Simulation summary

AlN, complex of a sulfur atom occupying a nitrogen lattice site and a titanium atom occupying an aluminum lattice site, most stable geometry for each charge state by HSE06 hybrid DFT (remark: not checked against measurements) → min eig(P_ij), elastic dipole tensor, q = +1, E_F − E_VBM = 0 (positive for expansion) 19.7 eV, second-largest principal value of the elastic dipole tensor P_ij at q = +1 with the Fermi level at the valence band edge (positive sign for expansion) 21.0 eV, largest eigenvalue of the defect force-dipole tensor at charge +1, with the Fermi level at the valence band edge (positive when the defect expands the lattice) 21.8 eV
GaAs, complex of a selenium atom occupying an arsenic lattice site and an arsenic-site vacancy, in the most stable geometry along its diffusion pathway by r2SCAN meta-GGA (remark: a rival form or path lies close; this method missed its lab check) → min eig(P_ij), elastic dipole tensor, q = -2, E_F − E_VBM = 0 (positive for expansion) -11.1 eV, second-largest principal value of the elastic dipole tensor P_ij at q = -2 with the Fermi level at the valence band edge (positive sign for expansion) 0.4 eV, largest eigenvalue of the defect force-dipole tensor at charge -2, with the Fermi level at the valence band edge (positive when the defect expands the lattice) 1.4 eV
HfZrO4 [Pc], complex of a strontium atom occupying a hafnium lattice site and an yttrium atom occupying a hafnium lattice site, alloy with ordered site occupancies, energetically preferred defect structure taken separately for each charge by DD-r2SCAN (remark: not checked against measurements) → min eig(P_ij), elastic dipole tensor, q = -1, E_F − E_VBM = 0 (positive for expansion) 23.8 eV, second-largest principal value of the elastic dipole tensor P_ij at q = -1 with the Fermi level at the valence band edge (positive sign for expansion) 28.9 eV, largest eigenvalue of the defect force-dipole tensor at charge -1, with the Fermi level at the valence band edge (positive when the defect expands the lattice) 34.1 eV
monoclinic Ga2O3, complex of an iron atom occupying a gallium lattice site and a sulfur atom occupying an oxygen lattice site, most stable geometry for each charge state by DD-r2SCAN (remark: the supercell may bias an open shell's anisotropy; not checked against measurements) → lowest eigenvalue of the elastic dipole tensor in charge state 0 (positive for lattice expansion) 12.6 eV, middle principal value of the elastic dipole tensor P_ij at q = 0 (positive = expands the crystal) 15.3 eV, maximum eigenvalue of the elastic dipole tensor P_ij for q = 0 (positive = expansive) 21.2 eV
rhombohedral LaAlO3 [R-3c], complex of a magnesium atom occupying an aluminum lattice site and the hydrogen interstitial, most stable geometry for each charge state by DD-r2SCAN (remark: rough, as the host's stress is far from linear; not checked against measurements) → lowest eigenvalue of the elastic dipole tensor in charge state 0 (positive for lattice expansion) 6.6 eV, middle principal value of the elastic dipole tensor P_ij at q = 0 (positive = expands the crystal) 12.6 eV, maximum eigenvalue of the elastic dipole tensor P_ij for q = 0 (positive = expansive) 19.2 eV
α-quartz SiO2 [P3_221], complex of a magnesium atom occupying a silicon lattice site and a sulfur atom occupying an oxygen lattice site, most stable geometry for each charge state by DD-r2SCAN (remark: the supercell may bias an open shell's anisotropy; not checked against measurements) → min eig(P_ij), elastic dipole tensor, q = -1, E_F − E_VBM = 0 (positive for expansion) 1.3 eV, second-largest principal value of the elastic dipole tensor P_ij at q = -1 with the Fermi level at the valence band edge (positive sign for expansion) 3.3 eV, largest eigenvalue of the defect force-dipole tensor at charge -1, with the Fermi level at the valence band edge (positive when the defect expands the lattice) 13.7 eV
GaN, complex of a beryllium atom occupying a gallium lattice site and a phosphorus atom occupying a nitrogen lattice site, most stable geometry for each charge state by DD-r2SCAN (remark: not checked against measurements) → min eig(P_ij), elastic dipole tensor, q = +1, E_F − E_VBM = 0 (positive for expansion) -3.2 eV, second-largest principal value of the elastic dipole tensor P_ij at q = +1 with the Fermi level at the valence band edge (positive sign for expansion) 12.0 eV, largest eigenvalue of the defect force-dipole tensor at charge +1, with the Fermi level at the valence band edge (positive when the defect expands the lattice) 19.0 eV
α-Al2O3 [R-3c], complex of a lanthanum atom occupying an aluminum lattice site and the copper interstitial, most stable geometry for each charge state by r2SCAN meta-GGA (remark: not checked against measurements) → min eig(P_ij), elastic dipole tensor, q = +1, E_F − E_VBM = 0 (positive for expansion) 45.2 eV, second-largest principal value of the elastic dipole tensor P_ij at q = +1 with the Fermi level at the valence band edge (positive sign for expansion) 46.9 eV, largest eigenvalue of the defect force-dipole tensor at charge +1, with the Fermi level at the valence band edge (positive when the defect expands the lattice) 46.9 eV